First-principles data

Mo5Si3 [I4/mcm], 0.2 at.% excess Si | r2SCAN + transition-state theory with r2SCAN vibrations (remark: this method missed its lab check on diffusion in compounds; a lower path may exist) | Arrhenius activation energy at 300 °C of the net-transport (not tracer) diffusivity of Si (along c): 3.57 eV | log10 of the net-transport (not tracer) diffusivity of Si in cm²/s at 100 °C (along c): -47.1 | log10 of the net-transport (not tracer) diffusivity of Si in cm²/s at 300 °C (along c): -30.3 | log10 of the net-transport (not tracer) diffusivity of Si in cm²/s at 400 °C (along c): -25.7 | prefactor of the net-transport (not tracer) diffusivity of Si (along c): 10 cm²/s | activation volume of the net-transport (not tracer) diffusivity of Si (along c): 0.70 atomic volumes
orthorhombic Si1 Zr1 [Cmcm, No. 63], Zr excess of 0.2 at.% | r2SCAN + transition-state theory with r2SCAN vibrations (remark: this method missed its lab check on diffusion in compounds; a lower path may exist) | Arrhenius activation energy at 300 °C of the net-transport (not tracer) diffusivity of Si (along a): 4.05 eV | log10 of the net-transport (not tracer) diffusivity of Si in cm²/s at 100 °C (along a): -56.5 | log10 of the net-transport (not tracer) diffusivity of Si in cm²/s at 300 °C (along a): -37.4 | log10 of the net-transport (not tracer) diffusivity of Si in cm²/s at 400 °C (along a): -32.1 | prefactor of the net-transport (not tracer) diffusivity of Si (along a): 0.01 cm²/s | activation volume of the net-transport (not tracer) diffusivity of Si (along a): 0.80 atomic volumes
LuSi [Cmcm], 0.2 at.% excess Lu | r2SCAN + transition-state theory with r2SCAN vibrations (remark: this method missed its lab check on diffusion in compounds; a lower path may exist) | Arrhenius activation energy at 300 °C of the net-transport (not tracer) diffusivity of Si (along b): 4.13 eV | log10 of the net-transport (not tracer) diffusivity of Si in cm²/s at 100 °C (along b): -57.3 | log10 of the net-transport (not tracer) diffusivity of Si in cm²/s at 300 °C (along b): -37.9 | log10 of the net-transport (not tracer) diffusivity of Si in cm²/s at 400 °C (along b): -32.5 | prefactor of the net-transport (not tracer) diffusivity of Si (along b): 0.03 cm²/s | activation volume of the net-transport (not tracer) diffusivity of Si (along b): 0.79 atomic volumes
TiSi2 [Cmcm], 0.2 at.% excess Si | PBEsol + transition-state theory with r2SCAN vibrations (remark: the same calculation in r2SCAN missed its lab check on diffusion in compounds; leaves out a mechanism that could be faster; a lower path may exist) | Arrhenius activation energy at 300 °C of the net-transport (not tracer) diffusivity of Si (along c): 1.85 eV | log10 of the net-transport (not tracer) diffusivity of Si in cm²/s at 100 °C (along c): -26.3 | log10 of the net-transport (not tracer) diffusivity of Si in cm²/s at 300 °C (along c): -17.5 | log10 of the net-transport (not tracer) diffusivity of Si in cm²/s at 400 °C (along c): -15.1
orthorhombic Si1 Ti1 [Pnma, No. 62], Ti excess of 0.2 at.% | PBEsol + transition-state theory with r2SCAN vibrations (remark: the same calculation in r2SCAN missed its lab check on diffusion in compounds; leaves out a mechanism that could be faster; a lower path may exist) | Arrhenius activation energy at 300 °C of the net-transport (not tracer) diffusivity of Si (along c): 2.93 eV | log10 of the net-transport (not tracer) diffusivity of Si in cm²/s at 100 °C (along c): -43.5 | log10 of the net-transport (not tracer) diffusivity of Si in cm²/s at 300 °C (along c): -29.6 | log10 of the net-transport (not tracer) diffusivity of Si in cm²/s at 400 °C (along c): -25.8
orthorhombic Sc1 Si1 [Cmcm, No. 63], Si excess of 0.2 at.% | r2SCAN + transition-state theory with r2SCAN vibrations (remark: this method missed its lab check on diffusion in compounds; a lower path may exist) | Arrhenius activation energy at 300 °C of the net-transport (not tracer) diffusivity of Si (along b): 2.46 eV | log10 of the net-transport (not tracer) diffusivity of Si in cm²/s at 100 °C (along b): -38.2 | log10 of the net-transport (not tracer) diffusivity of Si in cm²/s at 300 °C (along b): -26.7 | log10 of the net-transport (not tracer) diffusivity of Si in cm²/s at 400 °C (along b): -23.5 | prefactor of the net-transport (not tracer) diffusivity of Si (along b): 8e-06 cm²/s | activation volume of the net-transport (not tracer) diffusivity of Si (along b): 1.28 atomic volumes
HfSi [Pnma], 0.2 at.% excess Si | r2SCAN + transition-state theory with r2SCAN vibrations (remark: this method missed its lab check on diffusion in compounds; a lower path may exist) | Arrhenius activation energy at 300 °C of the net-transport (not tracer) diffusivity of Si (along a): 4.25 eV | log10 of the net-transport (not tracer) diffusivity of Si in cm²/s at 100 °C (along a): -58.8 | log10 of the net-transport (not tracer) diffusivity of Si in cm²/s at 300 °C (along a): -38.8 | log10 of the net-transport (not tracer) diffusivity of Si in cm²/s at 400 °C (along a): -33.3 | prefactor of the net-transport (not tracer) diffusivity of Si (along a): 0.03 cm²/s | activation volume of the net-transport (not tracer) diffusivity of Si (along a): 0.34 atomic volumes
NiSi [Pnma], 0.2 at.% excess Si | r2SCAN + transition-state theory with r2SCAN vibrations (remark: this method missed its lab check on diffusion in compounds; a lower path may exist) | Arrhenius activation energy at 300 °C of the net-transport (not tracer) diffusivity of Si (along c): 2.25 eV | log10 of the net-transport (not tracer) diffusivity of Si in cm²/s at 100 °C (along c): -34.9 | log10 of the net-transport (not tracer) diffusivity of Si in cm²/s at 300 °C (along c): -24.3 | log10 of the net-transport (not tracer) diffusivity of Si in cm²/s at 400 °C (along c): -21.3 | prefactor of the net-transport (not tracer) diffusivity of Si (along c): 3e-05 cm²/s | activation volume of the net-transport (not tracer) diffusivity of Si (along c): 0.40 atomic volumes
hexagonal Pd2 Si1 [P-62m, No. 189], exactly stoichiometric | RPBE + transition-state theory with r2SCAN vibrations (remark: the same calculation in r2SCAN missed its lab check on diffusion in compounds; a lower path may exist; may depend on the cell's size; the crystal distorts easily, so it may depend on the cell) | Arrhenius activation energy at 300 °C of the net-transport (not tracer) diffusivity of Si (in the basal plane): 2.76 eV
orthorhombic Hf1 Si2 [Cmcm, No. 63], Hf excess of 0.2 at.% | PBEsol + transition-state theory with r2SCAN vibrations (remark: the same calculation in r2SCAN missed its lab check on diffusion in compounds; a lower path may exist) | Arrhenius activation energy at 300 °C of the net-transport (not tracer) diffusivity of Si (along a): 1.30 eV | log10 of the net-transport (not tracer) diffusivity of Si in cm²/s at 100 °C (along a): -20.9 | log10 of the net-transport (not tracer) diffusivity of Si in cm²/s at 300 °C (along a): -14.8 | log10 of the net-transport (not tracer) diffusivity of Si in cm²/s at 400 °C (along a): -13.1
rhombohedral Ca1 Si2 [R-3m, No. 166], Si excess of 0.2 at.% | RPBE + transition-state theory with r2SCAN vibrations (remark: the same calculation in r2SCAN missed its lab check on diffusion in compounds; a lower path may exist) | Arrhenius activation energy at 300 °C of the net-transport (not tracer) diffusivity of Si (along c): 4.07 eV | log10 of the net-transport (not tracer) diffusivity of Si in cm²/s at 100 °C (along c): -53.9 | log10 of the net-transport (not tracer) diffusivity of Si in cm²/s at 300 °C (along c): -34.7 | log10 of the net-transport (not tracer) diffusivity of Si in cm²/s at 400 °C (along c): -29.4
Ru2Si [Pnma], 0.2 at.% excess Si | PBEsol + transition-state theory with r2SCAN vibrations (remark: the same calculation in r2SCAN missed its lab check on diffusion in compounds; a lower path may exist) | Arrhenius activation energy at 300 °C of the net-transport (not tracer) diffusivity of Si (along c): 2.67 eV | log10 of the net-transport (not tracer) diffusivity of Si in cm²/s at 100 °C (along c): -40.9 | log10 of the net-transport (not tracer) diffusivity of Si in cm²/s at 300 °C (along c): -28.2 | log10 of the net-transport (not tracer) diffusivity of Si in cm²/s at 400 °C (along c): -24.8